Simulation summary

## Ni3Sb in Pmmn
r²SCAN, harmonic results
lowest zone-center optical phonon frequency from r2SCAN (imaginary modes shown as negative): 107 cm-1
ω_max(Γ) (r2SCAN, no LO-TO splitting): 261 cm-1
min. cell-doubling phonon freq. (r2SCAN, imaginary as negative): 67 cm-1
softest unstable phonon frequency calculated with the r2SCAN functional (negative, or 0 if there is none): 0 cm-1
highest phonon frequency calculated with r2SCAN: 261 cm-1
⟨ω_ph⟩ (r2SCAN): 164 cm-1

## AgBiTe2 in R-3m, No. 166, element: Ag
r²SCAN, harmonic results
lowest zone-center optical phonon frequency from r2SCAN (imaginary modes shown as negative): 48 cm-1
ω_max(Γ) (r2SCAN, no LO-TO splitting): 117 cm-1
min. cell-doubling phonon freq. (r2SCAN, imaginary as negative): -39 cm-1
softest unstable phonon frequency calculated with the r2SCAN functional (negative, or 0 if there is none): -39 cm-1
highest phonon frequency calculated with r2SCAN: 135 cm-1

## LiBa2Cd in Fm-3m, No. 225
r²SCAN, harmonic results
lowest zone-center optical phonon frequency from r2SCAN (imaginary modes shown as negative): 53 cm-1
ω_max(Γ) (r2SCAN, no LO-TO splitting): 204 cm-1
min. cell-doubling phonon freq. (r2SCAN, imaginary as negative): 32 cm-1
softest unstable phonon frequency calculated with the r2SCAN functional (negative, or 0 if there is none): 0 cm-1
highest phonon frequency calculated with r2SCAN: 211 cm-1
⟨ω_ph⟩ (r2SCAN): 91 cm-1

## KCdP in P-6m2, No. 187, element: K
r²SCAN, harmonic results
lowest zone-center optical phonon frequency from r2SCAN (imaginary modes shown as negative): 93 cm-1
ω_max(Γ) (r2SCAN, no LO-TO splitting): 276 cm-1
min. cell-doubling phonon freq. (r2SCAN, imaginary as negative): 41 cm-1
softest unstable phonon frequency calculated with the r2SCAN functional (negative, or 0 if there is none): 0 cm-1
highest phonon frequency calculated with r2SCAN: 332 cm-1
⟨ω_ph⟩ (r2SCAN): 141 cm-1